Simulation summary

Sc₀.₈Zr₀.₂O₁.₆/4H-SiC insulator-semiconductor interface by dielectric-dependent PBE0 (remark: a learned potential made the glass) => computed insulator band gap 5.748 eV
Na(110) on top of polar orthorhombic hafnia-type HfO₂(100) by r²SCAN+rVV10 with HSE06 band edges => electron barrier height 1.24 eV
P4/nmm Ba2OTe(001) on P-4m2 Ga2AsP(001) [zincblende (100)] by r²SCAN+rVV10 with HSE06 band edges => hole barrier from Ba₂OTe into Ga₂AsP -0.59 eV, electron barrier from Ga₂AsP into Ba₂OTe 0.06 eV
Mo(111)/single-layer HfSe₂ junction by r²SCAN+rVV10 => ideal work of separation (unrelaxed) 1.782 J/m^2, height of the monolayer above the substrate surface 1.916 Å, work function Φ of the contact 3.979 eV, ΔE_vac on adding the sheet 0.800 eV
AgInTe₂(110) with a CdTe(110) overlayer by r²SCAN+rVV10 (remark: not checked against measurements) => hole barrier from CdTe into AgInTe₂ -0.31 eV, electron barrier from AgInTe₂ into CdTe 0.23 eV
Au(001) on Mg-ended KMgF3(001) (cubic perovskite structure) by r²SCAN+rVV10 with HSE06 band edges => electron barrier height 5.05 eV
CuAlTe₂(110)/AgBr(100) interface by r²SCAN+rVV10 => W_sep 0.54 J/m^2, smallest cross-interface atomic separation 2.39 Å, interface dipole Δ 0.45 eV
Ti(10-11)/single-layer HfS₂ junction by r²SCAN+rVV10 (remark: the sheet didn't stay whole) => ideal work of separation (unrelaxed) 3.489 J/m^2, height of the monolayer above the substrate surface 1.538 Å, work function Φ of the contact 4.136 eV, ΔE_vac on adding the sheet 0.917 eV
Ccce AuSn4(010) on Imma SiB3(100) by r²SCAN+rVV10 => smallest cross-interface atomic separation 2.30 Å, interface dipole Δ -0.72 eV
NiAl(001) film on GaAs(001) substrate, Be on the Ga site at the interface, sheet concentration of 1.56×10¹⁴ atoms/cm² by DFT-r2SCAN (remark: a lone dopant may differ; an idealized interface; this method failed its lab check on Si and Ge) => Φ_Bn 0.82 eV, Schottky barrier height for holes 0.14 eV
NiSi₂(110)/ZnSiAs₂(110) interface by r²SCAN+rVV10 => smallest cross-interface atomic separation 2.39 Å, interface dipole Δ 0.23 eV
Mo(110) on top of TiAl-terminated Ti₃AlN(001) by r²SCAN+rVV10 (remark: this method failed its lab check) => W_sep 4.06 J/m^2, work of adhesion (capped at twice the metal surface energy) 4.06 J/m^2, Young–Dupré contact angle 78 °
InTaO₄(11-1)/Ba₃Nb₂O₈(01-12) interface by r²SCAN+rVV10 => W_sep 1.11 J/m^2, smallest cross-interface atomic separation 2.09 Å, interface dipole Δ 1.53 eV
I-42d ZnSiAs2(110) on I-42d AgAlS2(110), fit 2 by r²SCAN+rVV10 (remark: this method missed its lab check) => hole barrier from ZnSiAs₂ into AgAlS₂ 0.89 eV, electron barrier from AgAlS₂ into ZnSiAs₂ -0.31 eV
1L-InSe/1L-MoO₃ by r²SCAN+rVV10 (remark: unreliable, as it has next to no gap) => interlayer adhesion energy 8.96 meV/Å², interface dipole Δ -0.769 eV
VRh₃ on top of diamond(100) by DFT-r2SCAN => γ_int 3.96 J/m^2